Calculated properties

Calculations on Pmc2₁ MgZnO2 with an Hf-for-Zn substitution level of 3.12% (6.6×10²⁰ cm⁻³) (ordered alloy phase, periodic dopants in the neutral charge state, lattice vectors of the r2SCAN-relaxed undoped host) with r²SCAN (remark: not checked against measurements) yield a mean Δa/a0 (free cell) of 0.340 %, a strain along the a lattice vector with the cell unconstrained of 0.136 %, a free-cell lattice strain along b of 0.155 %, a c-axis strain εc for an unconstrained cell of 0.730 %, a doping-induced linear strain coefficient β (ε = βN) of 5.14 Å^3 and a calculated strain-induced band-gap shift (dopant lattice strain only) of -0.040 eV.

With r2SCAN+rVV10, we obtain for the band of the O-H stretch of weakly hydrogen-bonded OH bonded to Hf and Si (one mode per cell) at the reacting site after the step (O)2HfCl2* + H2O → (O)2HfCl(OH)* + HCl (earlier: HfCl4 binds at O-H and loses Cl as HCl, then the grafted group loses Cl as HCl to another O-H) on amorphous SiO2 with 4.1 OH per nm² (1.5 nm² cell) (remark: not checked against measurements; one small patch, and a learned potential made the glass; the product may have lower forms) an infrared band strength per cell for out-of-plane polarisation of 33 km/mol.

With optB88-vdW//rev-vdW-DF2, we obtain for the reaction Co(iPr-amd)2* → Co(CH3CH(CH3)NC(CH3)NC(CH3)CH3)(iPr-amd)* + H* on Co/Si-terminated CoSi(100) precovered with 2.6 CH3 per nm² (1.56 nm² cell, iPr-amd: N,N'-diisopropylacetamidinate) (remark: the same calculation in rev-vdW-DF2 missed its lab check on clean surfaces' barriers; the barrier may be far too high, as the path may not begin at the reactant's lowest pose) an apparent activation energy relative to the gas-phase reactant of -2.58 eV.

Calculations on a P vacancy near the interface of pseudomorphic In0.5Ga0.5As on InP(001) (2.3 Å into the InP from interface 1, at a site bonded to 4 In) with HSE06 (remark: one site in one model; this method missed its lab check) yield an isotropic In-115 hyperfine coupling constant of the atom with the largest spin density, charge state +2 of 536.2 MHz.

With r2SCAN+rVV10, we obtain for the reaction Si2H6(g) → SiH3* + SiH3* (dissociative adsorption; SiH3 goes to the Al adatom and SiH3 to the Al rest atom) at an adatom and the nearest rest atom (bare Al and bare Al) on 2×2 Al-adatom reconstruction of clean AlN(0001) (in-plane supercell area of 1.00 nm²) (remark: the saddle may be that of another motion) a Si-Al distance at the transition state (a bond that the reaction forms, shorter of two) of 2.76 Å, a Si-Al distance at the transition state (a bond that the reaction forms, longer of two) of 3.24 Å and a Si-Si distance at the transition state (a bond that the reaction breaks) of 2.34 Å.

With PBEsol on rescaled r2SCAN geometries, we obtain for (110) cleavage through a layer of substitutional Cu on Ni sites in NiAl (nickel monoaluminide) (space group Pm-3m) (Cu sheet, 2.16 per nm² or 1 per 4 primitive cells of the plane, charge-balanced cell, separation between atomic planes 2.02 Å apart, outermost atoms Ni and Al on either side) (remark: not checked against measurements) a change in relaxed work of separation per Cu atom (bulk-to-surface segregation energy, negative if embrittling) of -0.37 eV, a relaxed (W_sep − W_sep,pure)/W_sep,pure of -3.6 % and a relaxed W_sep (total for the two surfaces) of 3.49 J m⁻².

With RPBE on r2SCAN geometries, we obtain for Fe diffusion via vacancies in MoC (molybdenum monocarbide) (space group P-6m2) (Mo-site substitutional–vacancy pair, vacancy also on the Mo site) (remark: not checked against measurements) a solute–vacancy binding energy (positive = attractive) of 0.12 eV.

Calculations on O vacancy with added N near the amorphous Al2O3/amorphous InGaZnO4 interface (distance from interface 2 into the amorphous InGaZnO4: 1.6 Å) with HSE06 (remark: one site in one model) yield a nearest-neighbour distance of the N atom (N–O), q = +4 of 1.279 Å and an IAO charge on the nitrogen atom (q = +4) of -0.07 e.

Calculations on gaseous ZnCl(O2CH) (name: chloro(formato)zinc) with binary-encounter-Bethe (BEB) theory on G0W0 levels//ωB97X-D3(BJ) (remark: not checked against measurements) yield a Maxwellian EII rate coefficient at kT_e = 2 eV of 1.4e-16 m³/s, a Maxwellian EII rate coefficient at kT_e = 3 eV of 1.4e-15 m³/s, a Maxwellian EII rate coefficient at kT_e = 5 eV of 1.1e-14 m³/s and a Maxwellian EII rate coefficient at kT_e = 10 eV of 6.2e-14 m³/s.

Calculations on a Si atom (bonded to 2 N and 2 C) of intact adsorbed SiMe2(NMe2)2 on adsorbate-free Cu(100) (at a coverage of 0.99/nm²) with PBEsol ΔSCF on r2SCAN+rVV10 geometries (remark: its lab check passed, but had no case like this; the hole is probably overscreened in this small cell) yield a Si 2p3/2 binding energy (referenced to the Fermi level, calibrated to one measured line) of 101.83 eV.

Calculations on *N2H4 → *NH2NH + *H on CH2CHCH2*-precovered Ir(211), 1.8 CH2CHCH2* nm⁻² (in-plane cell area 1.09 nm²) with rev-vdW-DF2 yield a N–H distance in the transition state, breaking bond of 1.48 Å, a magnitude of the imaginary vibrational wavenumber at the saddle point, slab kept rigid of 1046 cm-1, a total net Bader charge of the adsorbed species in the TS geometry of 0.03 e and a zero-point energy correction to the forward activation energy of -0.22 eV.

Calculations on Lu-doped m-HfO2 (P21/c), 6.25 cat% Lu, with 1.56% compensating O vacancies (coherent with the (111) plane of the polar phase at +2% biaxial strain, in its own most stable orientation, one SQS supercell (Hf30Lu2O63)) with r2SCAN+rVV10 (remark: not checked against measurements) yield a mean static dielectric constant at fixed strain of 18.0, a strain-clamped static relative permittivity normal to the film, long axis at about 55° and twofold axis at about 55° to the normal, which lies in the obtuse angle of 18.6, a direction-averaged optical permittivity of 4.66, a lowest principal clamped static permittivity ε^S of 15.4, an intermediate principal value of the clamped static dielectric tensor of 18.8 and a highest principal static relative permittivity at constant strain of 19.9.

With DD-PBE0 on HSE06 geometries, we obtain for the Mg–Ge complex (Mg_Al–Ge_Al) in α-alumina (charge -1, spin 1/2, about C3 symmetry, nucleus: Al with 6 O at 1.84 to 1.99 Å, 3.5 Å from the atom with the most spin, mean of 3 alike) (remark: this charge is never the stable one; the isotropic part lacks core polarization) a ²⁷Al isotropic hyperfine coupling constant of 5.83 MHz and a ²⁷Al anisotropic hyperfine constant b (A∥ = a + 2b) of 0.57 MHz.

Calculations on a zero-bias MIM junction of FE HfO2(111) (Pca2_1) with Ru(0001) on both sides (6 cation planes thick, hcp Ru strained to fit the film, abrupt single-domain model, polarization counted from cubic fluorite, polarized from bottom to top, with one O vacancy just under cation plane 2 from the bottom (by its place in the cubic fluorite), on a site that is threefold in the bulk, one per 45 Å², neutral cell, planes counted from the interface that the polarization points away from) with r2SCAN+rVV10 (remark: not checked against measurements; the defect may be spread over several sites) yield a Fermi-level-referenced band shift from the defect at cation plane 1 of -0.12 eV, a Fermi-level-referenced band shift from the defect at cation plane 2 of -0.10 eV, a Fermi-level-referenced band shift from the defect at cation plane 3 of -0.14 eV, a Fermi-level-referenced band shift from the defect at cation plane 4 of -0.07 eV, a Fermi-level-referenced band shift from the defect at cation plane 5 of -0.03 eV and a Fermi-level-referenced band shift from the defect at cation plane 6 of 0.00 eV.

Calculations on aqueous-phase Si–Br bond cleavage by H2O in a Si(SiH3)3–Br cluster representing silicon after halogen etching (1 extra explicit H2O, pure water with no added etchant, stepwise via adduct) with DLPNO-CCSD(T)/CBS//B3LYP-D4 plus ωB97M-V/SMD solvation (remark: this method missed its lab check; rough, as its top isn't a saddle) yield a Gibbs energy of activation at 25 °C taken as the largest increase from the reactants or any preceding minimum of 82.3 kJ mol⁻¹ and a log10(k_Eyring/s⁻¹) per bond at 25 °C in pure water of -1.6.

Calculations on Pd_i migration in Zr (zirconium) (space group P6_3/mmc) with r²SCAN yield a Pd magnetic moment at the saddle point of 0 μ_B, a relaxation volume at the saddle point of 19.4 Å^3 and a minimum Pd-Zr distance at the transition state of 2.50 Å.